Simulation summary

Compound & Case & Theory & Remark & Result \\
\hline
amorphous Si$_3$N$_4$ surface carrying 4.3 × 10¹⁴ NH$_2$/cm² and 4.3 × 10¹⁴ NH/cm² & band of the N-H stretch of weakly hydrogen-bonded NH bonded to two Si (one mode per cell) at the reacting site after the step N-H* + Hf(NMe2)4 → N-Hf(NMe2)3* + HNMe2, slab model with a cell area of 1.2 nm² & r²SCAN+rVV10 & one small patch, and a learned potential made the glass; the product may have lower forms & mean bond distance of the stretching bonds 1.008 angstrom; Cartesian harmonic force constant k coupling the two atoms along their bond 43.2 eV/Å²; hydrogen-bonded H···C separation 2.53 angstrom \\
OH/H-terminated GaAs(110) (one OH on each surface Ga, one H on each surface As) & band of the Ga-O stretch of OH bonded to Ga (4 modes per cell) at the reacting site after the step O-H* + MoO2Cl2 → O-MoO2Cl* + HCl, slab model with a cell area of 1.4 nm² & PBEsol & the product may have lower forms & mean bond distance of the stretching bonds 1.818 angstrom \\
Ru(0001) with hcp-site O at one-quarter-monolayer coverage in a (2×2) arrangement & band of the antisymmetric C-H stretch of CH3 bonded to N (the lower in wavenumber of 2 such; 2 modes per cell) at the reacting site after the step SiMe3(NMe2) → SiMe3* + NMe2*, slab model with a cell area of 1.0 nm² & PBEsol & the product may have lower forms & mean bond distance of the stretching bonds 1.108 angstrom \\
α-cristobalite SiO2(101) with 4.9 single silanols per nm² & band of the Si-O stretch of OH bonded to Hf and Si (one mode per cell) at the reacting site before the step O-HfCl3* + H2O → O-HfCl2(OH)* + HCl (earlier: HfCl4 binds at O-H and loses Cl as HCl), 1.6 nm² cell & rev-vdW-DF2 & - & mean bond distance of the stretching bonds 1.688 angstrom \\
Si(100)-(2×1), with one OH and one H on each dimer, and every OH on the same side of the row & band of the Si-O stretch of OH bonded to Si (2 modes per cell) at the reacting site before the step O-H* + O-MoO2Cl* → (O)2MoO2* + HCl (earlier: MoO2Cl2 binds at O-H and loses Cl as HCl), 1.2 nm² cell & r²SCAN+rVV10 & - & mean bond distance of the stretching bonds 1.658 angstrom; Cartesian harmonic force constant k coupling the two atoms along their bond 24.1 eV/Å²; weight of the assigned motion in the band 73 % \\
amorphous InGaZnO$_4$ with 6.9 OH/nm² & band of the Ga-O stretch of O bonded to Ga and Si (mixed with the Si-O stretch of O bonded to Ga and Si; one mode per cell) at the reacting site before the step O-SiH3* + H2O → O-SiH2(OH)* + H2 (earlier: SiH3(NiPr2) binds at O-H and loses NiPr2 as HNiPr2), slab model with a cell area of 1.2 nm² & r²SCAN+rVV10 & one small patch, and a learned potential made the glass & mean bond distance of the stretching bonds 1.794 angstrom; Cartesian harmonic force constant k coupling the two atoms along their bond 17.7 eV/Å²; weight of the assigned motion in the band 72 % \\
OH/H-terminated AlN(10-10) (one OH on each surface Al, one H on each surface N) & band of the Al-O stretch of OH bonded to Al (mixed with the bend of OH bonded to Al; 3 modes per cell) at the reacting site before the step O-H* + SiMe3(NMe2) → O-SiMe3* + HNMe2, slab model with a cell area of 0.9 nm² & r²SCAN+rVV10 & - & mean bond distance of the stretching bonds 1.735 angstrom; Cartesian harmonic force constant k coupling the two atoms along their bond 19.3 eV/Å²; weight of the assigned motion in the band 70 % \\
hydroxylated m-HfO$_2$(-111) with 2.3 terminal and 2.3 bridging OH groups per nm² & band of the antisymmetric Hf-O stretch of O bonded to three Hf and Mo (mixed with the Mo-O stretch of OH bonded to Hf and Mo; the 3rd highest in wavenumber of 3 such; one mode per cell) at the reacting site after the step O-MoF5* + H2O → O-MoF4(OH)* + HF (earlier: MoF6 binds at O-H and loses F as HF), slab model with a cell area of 1.3 nm² & PBEsol & other bonds also changed, which the equation doesn't show; the product may have lower forms & mean bond distance of the stretching bonds 2.269 angstrom \\
bare Mo(110) & band of the symmetric Mo-O stretch of O bonded to C and two Mo (mixed with the Mo-C stretch of C bonded to Co, three Mo and O; one mode per cell) at the reacting site after the step CoCp(CO)2 → Co(C5H5)(CO)* + CO*, 1.1 nm² cell & PBEsol & the product may have lower forms & mean bond distance of the stretching bonds 2.165 angstrom \\